{"formula": "MgCd3HgTe5", "sg": "R3m", "xc": "PET-OMat-S+D3(BJ) (machine-learned potential)", "compression modulus [GPa]": 38}